Simulation summary

r2SCAN gives MnP-type platinum monosilicide (+1.5% biaxial strain in the (100) plane) a density of states within about 0.2 eV of the Fermi level of 0.232 states/eV per atom, an energy relative to the unstrained cell of 6.742 meV/atom and a mean in-plane stress, positive in tension of 4.603 GPa. WC predicts that CsCl-type RhIn in Pm-3m (+1.6% biaxial strain in the (110) plane, other dimensions held) has a density of states within about 0.2 eV of the Fermi level of 0.640 states/eV per atom and a mean Fermi velocity of 3.896 10⁵ m/s. vdW-DF3-opt2 gives the Rh-Sn compound Rh3Sn in No. 139 a density of states within about 0.2 eV of the Fermi level of 1.320 states/eV per atom and a mean Fermi velocity of 2.045 10⁵ m/s. PBEsol gives titanium tungsten silicide (Ti2WSi2) in No. 127 a density of states within about 0.2 eV of the Fermi level of 0.403 states/eV per atom, a shear modulus (Hill average) of 126.2 GPa, a Young's modulus (Hill average) of 310.8 GPa, an elastic constant C11 of 387.3 GPa, an elastic constant C12 of 141.3 GPa and an elastic constant C13 of 117.9 GPa.